When Sc6As2PSe3 in #12 (uniaxially strained by +1.2% along [100]) is calculated with PET-OMat-S (machine-learned potential), the energy relative to the unstrained cell is 1.212 meV/atom and the uniaxial stress, positive in tension is 1.578 GPa. We ran PET-OMat-S (machine-learned potential) on TaNb3Mo4 in Pmmm (+1.6% uniaxial strain along [010], other dimensions held) and found that its energy relative to the unstrained cell is 3.656 meV/atom and its uniaxial stress, positive in tension is 4.273 GPa. We ran r2SCAN+D3(BJ) on RbNaZnS2 in C2/c (+1.8% shear strain between [010] and [100]) and found that its energy relative to the unstrained cell is 0.381 meV/atom and its shear stress is 0.275 GPa. When hexagonal lanthanum oxide (uniaxially strained by +1.5% along [1-100]) is calculated with mBEEF, the energy relative to the unstrained cell is 0.433 meV/atom and the uniaxial stress, positive in tension is 0.745 GPa. We ran r²SCAN on Zn2MgO3 in #119 ((001) in-plane biaxial strain of -1%) and found that its energy relative to the unstrained cell is 0.773 meV/atom and its mean in-plane stress, positive in tension is -1.036 GPa. When Ba2AuO2Cl in R-3m (+1% biaxial strain in the (11-20) plane) is calculated with r²SCAN, the energy relative to the unstrained cell is 1.020 meV/atom and the mean in-plane stress, positive in tension is 0.624 GPa. When TiSi4TaC6 in #156 ((10-10) in-plane biaxial strain of +2.4%) is calculated with PET-OMAD-S (machine-learned potential), the energy relative to the unstrained cell is 17.36 meV/atom and the mean in-plane stress, positive in tension is 9.849 GPa. We ran r2SCAN+D3(BJ) on AgKF2 in #194 ((11-20) in-plane biaxial strain of -3%) and found that its energy relative to the unstrained cell is 5.008 meV/atom and its mean in-plane stress, positive in tension is -1.655 GPa. We ran PET-OMAD-S (machine-learned potential) on TiHfMg2N4 in #10 (uniaxially strained by +0.5% along [001]) and found that its energy relative to the unstrained cell is 0.337 meV/atom and its uniaxial stress, positive in tension is 2.052 GPa. We ran LDA on AlBN2 in #160 (uniaxial [0001] strain of +1.6%, laterally clamped) and found that its energy relative to the unstrained cell is 4.370 meV/atom and its uniaxial stress, positive in tension is 10.78 GPa. We ran PET-OMat-S (machine-learned potential) on SrCoF6 in R-3m (+0.75% uniaxial strain along [1-100]) and found that its energy relative to the unstrained cell is 0.070 meV/atom and its uniaxial stress, positive in tension is 0.191 GPa. When zinc-blende cadmium sulfide (uniaxial [111] strain of +1.5%, laterally clamped) is calculated with vdW-DF2, the energy relative to the unstrained cell is 1.164 meV/atom and the uniaxial stress, positive in tension is 1.125 GPa. We ran r2SCAN+D3(BJ)-ATM on Hg5Se4Te in R3m (+2.4% uniaxial strain along [0001], other dimensions held) and found that its energy relative to the unstrained cell is 4.158 meV/atom and its uniaxial stress, positive in tension is 1.820 GPa. We ran vdW-DF3-opt1 on Hf2BiNaO6 in #44 (uniaxially strained by -2% along [001]) and found that its energy relative to the unstrained cell is 3.232 meV/atom and its uniaxial stress, positive in tension is -3.820 GPa. We ran LDA on rock-salt CaO in Fm-3m (+0.8% uniaxial strain along [110]) and found that its energy relative to the unstrained cell is 0.531 meV/atom and its uniaxial stress, positive in tension is 1.630 GPa. We ran r2SCAN+SOC on Al3GaAsSb3 in #156 (uniaxial [0001] strain of +2.4%, laterally clamped) and found that its energy relative to the unstrained cell is 6.117 meV/atom and its uniaxial stress, positive in tension is 2.877 GPa. We ran r2SCAN+rVV10 on ScZrTaO6 in P42nm (+2.4% biaxial strain in the (001) plane) and found that its energy relative to the unstrained cell is 15.49 meV/atom and its mean in-plane stress, positive in tension is 8.274 GPa. We ran MACE-MPA-0 (machine-learned potential) on ZnSc2GeN4 in #82 ((110)-plane biaxial strain: +2.4%, cell clamped out of plane) and found that its energy relative to the unstrained cell is 13.06 meV/atom and its mean in-plane stress, positive in tension is 6.339 GPa. We ran PET-MAD-S 1.6 (machine-learned potential) on Al4CuAg2Ir in #156 (uniaxially strained by -1.6% along [11-20]) and found that its energy relative to the unstrained cell is 1.723 meV/atom and its uniaxial stress, positive in tension is -2.178 GPa. We ran Tersoff (force field) on Ge3Si11 in #160 (uniaxially strained by +0.8% along [1-100]) and found that its energy relative to the unstrained cell is 0.580 meV/atom and its uniaxial stress, positive in tension is 1.134 GPa. When rock-salt SnTe in Fm-3m (+3% uniaxial strain along [110]) is calculated with BEEF-vdW, the energy relative to the unstrained cell is 4.465 meV/atom and the uniaxial stress, positive in tension is 1.404 GPa. We ran GGA-PBEsol on Pd3Cu5 in Cmmm (+0.8% uniaxial strain along [001]) and found that its energy relative to the unstrained cell is 0.149 meV/atom and its uniaxial stress, positive in tension is 0.704 GPa. When epsilon-indium monoselenide (under +1.12% shear between [1-100] and [0001]) is calculated with rVV10, the energy relative to the unstrained cell is 0.116 meV/atom and the shear stress is 0.108 GPa. We ran PET-OMat-S (machine-learned potential) on AlB3N4 in #115 (uniaxially strained by +3% along [110]) and found that its energy relative to the unstrained cell is 9.178 meV/atom and its uniaxial stress, positive in tension is 14.41 GPa.